Computed values

Task: estimate the r2SCAN+rVV10 result for GeSb4S7 (P-3m1).
Answer: in-plane (ab) electron effective mass 0.19 m_e and electron effective mass along [001] 7.3 m_e

Q: What does DFT (r2SCAN) give for CaNiGa4 (Cmcm)?
A: The Ca-3d N(E_F) per eV per Ca atom is 0.26, the Ni-3d N(E_F) per eV per Ni atom is 0.34, the Ga-4s N(E_F) per eV per Ga atom is 0.057 and the Ga-4p N(E_F) per eV per Ga atom is 0.24.

Q: What does DFT (r2SCAN) give for NbIrGe (Pnma)?
A: The perceptual lightness L* is 79, the a* is -1, the b* value is 3 and the metric chroma C*_ab is 3.

Q: What does DFT (r2SCAN) give for V2GaAl2 (C2/c)?
A: The second-order elastic constant C11 is 194 GPa, the second-order elastic constant C12 is 61.3 GPa, the second-order elastic constant C13 is 48.6 GPa, the second-order elastic constant C22 is 238 GPa, the second-order elastic constant C23 is 93.2 GPa and the second-order elastic constant C33 is 174 GPa.

Q: What does r2SCAN+rVV10 give for Rb4LuSbCl12 (P4/mmm)?
A: The V/N is 28 A^3/atom.

Task: estimate the DFT (r2SCAN) result for Ti2Fe2Ir2InGa (P-4m2).
Answer: AFM–PM transition temperature T_N 592 K, magnetic transition temperature from mean-field theory (MFT) 716 K, Curie–Weiss temperature -359 K, energy width of the spin-wave spectrum 255 meV and maximum magnon propagation speed 69 km/s

Task: estimate the hybrid DFT (HSE06) result for Ga2I3 (P21/c).
Answer: calculated direct band gap 3.05 eV, bandgap calculated with spin–orbit coupling (SOC) 2.93 eV and calculated smallest same-k valence-to-conduction gap with SOC 2.97 eV

Q: What does r2SCAN+rVV10 give for CsRbBr2 (P4/mmm)?
A: The E above hull is 4 meV per atom, the cohesive energy E_c is 3.16 eV/atom and the ρ is 4.33 g cm⁻³.

Task: estimate the r2SCAN+rVV10 result for WMo3Se2S6 (P-6m2).
Answer: Pugh's ratio B/G 1.44, speed of sound (longitudinal) 4.23 km/s, transverse sound velocity 2.54 km/s, mean sound speed 2.81 km/s, characteristic Debye temperature Θ 315 K and minimum lattice thermal conductivity κ_min 0.74 W m⁻¹ K⁻¹

Task: estimate the DFT (r2SCAN) result for ScNi2Al (P63/mmc).
Answer: volume-normalised absorption cross-section of a small spherical particle in water over 400–700 nm 16 μm²/μm³ and volume-normalised absorption cross-section of a small spherical particle in water over 700–1350 nm 6.4 μm²/μm³

Q: What does r2SCAN+rVV10 shifted to the HSE06 gap give for Ca4Bi2Te (I-42d)?
A: The calculated onset energy in excess of the band gap E_g is 0.07 eV, the direct absorption onset at α = 10 μm⁻¹ is 2.04 eV, the absorption coefficient at 589 nm from direct transitions is 16 per μm and the ideal PCE at 0.5 μm absorber thickness (direct transitions only) is 26.3 %.

Q: What does DFT (r2SCAN) give for CuAuZn3 (Cmcm)?
A: The Cu-3d N(E_F) per eV per Cu atom is 0.065, the Au-5d N(E_F) per eV per Au atom is 0.052 and the Zn-3d N(E_F) per eV per Zn atom is 0.005.

Task: estimate the r2SCAN+rVV10 result for C22H22Cl2CuN2O8S2 (P-1).
Answer: mean Bader atomic volume of nitrogen 12.3 Å3, mean Bader atomic volume of hydrogen 6.1 Å3, mean Bader atomic volume of copper 10.2 Å3, mean Bader atomic volume of carbon 10.4 Å3, mean Bader atomic volume of oxygen 16.5 Å3 and mean Bader atomic volume of sulfur 20.1 Å3

Task: estimate the r2SCAN+rVV10 result for C4H4N2O10V4Zn (Cmcm).
Answer: electron effective mass for density of states calculations 4.9 m_e, effective DOS N_c (T = 300 K) 2.7e+20 cm^-3, ΔE to next CB (same spin) 0.00 eV, spin splitting between the conduction band edges 0.20 eV, effective mass of holes 4.4 m_e and hole density-of-states effective mass 6.0 m_e

Task: estimate the DFT (r2SCAN) result for Na2AgIrF8 (P2/m).
Answer: electron effective mass along b 9.1 m_e and effective mass of electrons along the crystallographic a axis 15 m_e

Task: estimate the r2SCAN+rVV10 result for C6H4CuN6O4 (C2/m).
Answer: mean Bader charge on copper atoms 1.18 e, mean Bader charge on carbon atoms 0.50 e, mean Bader charge on oxygen atoms -0.51 e, mean Bader charge on nitrogen atoms -0.45 e and mean Bader charge on hydrogen atoms 0.14 e